First-principles data

Calculations on the etch step (*Ge)SiCl3 + HCl(g) → *GeH + SiCl4(g) (HCl breaking the last Si-Ge back bond) on slab of Ge(111) whose top-layer atoms are each capped with one H (1.25 nm² surface cell) with HSE06-D3(BJ)//r²SCAN+rVV10 (remark: its k-points omit Γ, so the gap may be too wide) yield a lowest unoccupied level of the slab (after the step, with any gaseous product gone, relative to vacuum) of -3.05 eV.
Calculations on the reaction O-H* + ZnEt2 → O-ZnEt* + C2H6 (first ligand exchange) on hydroxylated MgO(111), with 13.1 bridging OH per nm² (0.91 nm² supercell) with HSE06-D3(BJ)//r²SCAN+rVV10 yield a lowest unoccupied level of the slab (after the step, with any gaseous product gone, relative to vacuum) of -1.71 eV.
Calculations on the reaction N-SiH2(NEt2)* + NH2 → N-SiH2(NEtCHMe)* + NH3 (hydrogen abstraction by a radical; following N-H* + SiH2(NEt2)2 → N-SiH2(NEt2)* + HNEt2; the grafted Si is bonded to one NH of the surface) on (0001)-oriented beta-Si3N4 with surface concentrations of 6.0 NH2/nm2 and 6.0 NH/nm2 (1.50 nm² supercell) with HSE06-D3(BJ)//r²SCAN+rVV10 yield a lowest unoccupied level of the slab (after the step, with any gaseous product gone, relative to vacuum) of -0.91 eV.
With HSE06-D3(BJ)//r²SCAN+rVV10, we obtain for the reaction N-AlEt2* + NH2 → N-AlEt(CH2CH2)* + NH3 (hydrogen abstraction by a radical; following N-H* + AlEt3 → N-AlEt2* + C2H6; the grafted Al is bonded to one N and one NH2 of the surface) on (10-10) surface of AlN with one NH2 group on each outermost aluminum atom and one hydrogen atom on each outermost nitrogen atom (0.93 nm² supercell) a lowest unoccupied level of the slab (after the step, with any gaseous product gone, relative to vacuum) of -1.40 eV.
Calculations on the reaction O-AlMe2* + AcOH → O-AlMe(OAc)* + CH4 (co-reactant's ligand exchange; following O-H* + AlMe3 → O-AlMe2* + CH4; the grafted Al is bonded to one O and one OH of the surface) on α-cristobalite SiO2(101) with a single-silanol density of 4.9 nm⁻² (1.63 nm² supercell) with HSE06-D3(BJ)//r²SCAN+rVV10 yield a lowest unoccupied level of the slab (after the step, with any gaseous product gone, relative to vacuum) of -1.20 eV.
Calculations on the reaction O-Ta(NtBu)(NEt2)2* + H2O → O-Ta(NtBu)(NEt2)(OH)* + HNEt2 (co-reactant's ligand exchange; following O-H* + Ta(NtBu)(NEt2)3 → O-Ta(NtBu)(NEt2)2* + HNEt2; the grafted Ta is bonded to one O and two OH of the surface) on hydroxylated α-Al2O3(0001) surface with 15.3 nm⁻² of bridging OH (1.37 nm² supercell) with HSE06-D3(BJ)//r²SCAN+rVV10 yield a lowest unoccupied level of the slab (after the step, with any gaseous product gone, relative to vacuum) of -0.84 eV.
Calculations on the reaction Si-H* + B(OiPr)3 → Si-B(OiPr)2* + iPrOH (ligand exchange on a hydrogen-ended surface) on Si(100)-(2×1) with a monolayer of hydrogen (one H on every dimerized Si) (1.18 nm² supercell) with HSE06-D3(BJ)//r²SCAN+rVV10 (remark: its k-points omit Γ, so the gap may be too wide) yield a lowest unoccupied level of the slab (after the step, with any gaseous product gone, relative to vacuum) of -2.82 eV.